Compound  Space group  Method  Result
Sr3Ni2O6 (strontium nickel oxide)  R-3c  DFT-r2SCAN  volume 13 Å³ per atom
Nb2In  I4/mmm  DFT-r2SCAN  total magnetic moment per atom 0.0 μ_B/atom
TiMo3Sn2 intermetallic  P4/mmm  DFT-r2SCAN  total magnetic moment per atom 0.0 μ_B/atom
TiN2O6  P1  r2SCAN+U+rVV10  E_f -1.3 eV per atom